Calculated properties

Within harmonic transition-state theory on optB88-vdW//rev-vdW-DF2, the splitting of surface-bound SiHF₂ into surface-bound SiF₂ and one hydrogen adatom on the silicon/titanium-terminated (131) face of C54 TiSi₂ (a-axis shortest, c-axis longest) (remark: the same calculation in rev-vdW-DF2 missed its lab check on barriers) is found to have a decadic logarithm of the forward rate coefficient in s⁻¹ at 200 °C of 7.7, a decadic logarithm of the forward rate coefficient in s⁻¹ at 300 °C of 8.8, a decadic logarithm of the forward rate coefficient in s⁻¹ at 400 °C of 9.5 and a log10 of the reverse rate coefficient in s⁻¹ per surface site at 300 °C, for unit coverages of the reacting species of 9.5.

the reaction Ir(CH2CHCHCH2)(Cp)* → Ir(CH2CHCHCH2)* + (Cp)* on Ir(211) was studied in harmonic transition-state theory on optB88-vdW//rev-vdW-DF2 (remark: the same calculation in rev-vdW-DF2 missed its lab check on barriers; the saddle has no imaginary mode on a rigid slab; the barrier may be far too high, as the path may not begin at the reactant's lowest pose; DFT didn't follow the whole path), where its decadic logarithm of the forward rate coefficient in s⁻¹ at 200 °C equals 5.2, its decadic logarithm of the forward rate coefficient in s⁻¹ at 300 °C equals 6.5, its decadic logarithm of the forward rate coefficient in s⁻¹ at 400 °C equals 7.5, its log10 of the reverse rate coefficient in s⁻¹ per surface site at 300 °C, for unit coverages of the reacting species equals -9.7 and its log10 γ at 300 °C, γ = reaction probability per gas-surface collision equals 0.0.

Within harmonic transition-state theory on optB88-vdW//rev-vdW-DF2, the elementary step CH₂CH* + * → CH₂* + CH* on Ru(101̄5) (remark: the same calculation in rev-vdW-DF2 missed its lab check on barriers) is found to have a decadic logarithm of the forward rate coefficient in s⁻¹ at 200 °C of 2.8, a decadic logarithm of the forward rate coefficient in s⁻¹ at 300 °C of 4.7, a decadic logarithm of the forward rate coefficient in s⁻¹ at 400 °C of 6.0 and a log10 of the reverse rate coefficient in s⁻¹ per surface site at 300 °C, for unit coverages of the reacting species of 1.0.

Within harmonic transition-state theory on RPBE//rev-vdW-DF2, the reaction Mo(N(CH3)2)4* → Mo(N(CH3)2)3* + N(CH3)2* on Mo(321) (remark: no saddle, as the path falls straight to the products) is found to have a decadic logarithm of the forward rate coefficient in s⁻¹ at 200 °C of 11.1, a decadic logarithm of the forward rate coefficient in s⁻¹ at 300 °C of 11.4, a decadic logarithm of the forward rate coefficient in s⁻¹ at 400 °C of 11.5, a log10 of the reverse rate coefficient in s⁻¹ per surface site at 300 °C, for unit coverages of the reacting species of -10.1 and a log10 γ at 300 °C, γ = reaction probability per gas-surface collision of -2.5.

Within harmonic transition-state theory on rev-vdW-DF2, Al(CH₃CH(CH₂)CH₃)F(ads) → Al(CH₃CH(CH₂)CH₃)(ads) + F(ads) on γ-TiAl(110) (Al termination) (remark: this method missed its lab check on barriers) is found to have a decadic logarithm of the forward rate coefficient in s⁻¹ at 200 °C of 8.5, a decadic logarithm of the forward rate coefficient in s⁻¹ at 300 °C of 9.2, a decadic logarithm of the forward rate coefficient in s⁻¹ at 400 °C of 9.8 and a log10 of the reverse rate coefficient in s⁻¹ per surface site at 300 °C, for unit coverages of the reacting species of 11.7.

CH₃CH₂CH₂CH₃(ads) → CH₃CH₂CH₂CH₂(ads) + H(ads) on tetragonal MoSi₂(110) (Mo/Si termination) was studied in harmonic transition-state theory on optB88-vdW//rev-vdW-DF2 (remark: the same calculation in rev-vdW-DF2 missed its lab check on barriers), where its decadic logarithm of the forward rate coefficient in s⁻¹ at 200 °C equals 2.1, its decadic logarithm of the forward rate coefficient in s⁻¹ at 300 °C equals 3.9, its decadic logarithm of the forward rate coefficient in s⁻¹ at 400 °C equals 5.2, its log10 of the reverse rate coefficient in s⁻¹ per surface site at 300 °C, for unit coverages of the reacting species equals 5.7 and its log10 γ at 300 °C, γ = reaction probability per gas-surface collision equals -7.0.

H elimination from adsorbed cyclo[CH(SiH₂)CHCHCHCH] to adsorbed cyclo[CH(SiH)CHCHCHCH] plus adsorbed H on the Si-terminated NbSi₂(101̄2) surface was studied in harmonic transition-state theory on rev-vdW-DF2 (remark: this method missed its lab check on barriers), where its decadic logarithm of the forward rate coefficient in s⁻¹ at 200 °C equals 6.1, its decadic logarithm of the forward rate coefficient in s⁻¹ at 300 °C equals 7.4, its decadic logarithm of the forward rate coefficient in s⁻¹ at 400 °C equals 8.3 and its log10 of the reverse rate coefficient in s⁻¹ per surface site at 300 °C, for unit coverages of the reacting species equals 6.8.

Within harmonic transition-state theory on r²SCAN+rVV10//rev-vdW-DF2, the reaction Co(CH2CHCH2)(CO)* → Co(CH2CHCH2)* + CO* on Co(0001) (remark: the same calculation in rev-vdW-DF2 missed its lab check on barriers) is found to have a decadic logarithm of the forward rate coefficient in s⁻¹ at 200 °C of 9.7, a decadic logarithm of the forward rate coefficient in s⁻¹ at 300 °C of 10.2, a decadic logarithm of the forward rate coefficient in s⁻¹ at 400 °C of 10.6 and a log10 of the reverse rate coefficient in s⁻¹ per surface site at 300 °C, for unit coverages of the reacting species of 12.2.